{"formula": "α-cristobalite SiO2(101) with 4.9 single silanols per nm²", "case": "surface Si atom (bonded to 3 O, and to Si of the adsorbate; 1.4 Å below the adsorbate-free surface's top heavy atom) beside reacted SiCl2 (turned into Cl2HOSi (with OH from the slab, on Si)), coverage 0.61 per nm²", "xc": "r²SCAN+rVV10", "remark": "other products may be lower", "length of the shortest silicon–oxygen bond [Å]": 1.62, "largest bond length d(Si–O) [Å]": 1.63, "d(Si–Si) to the adsorbate [Å]": 2.33}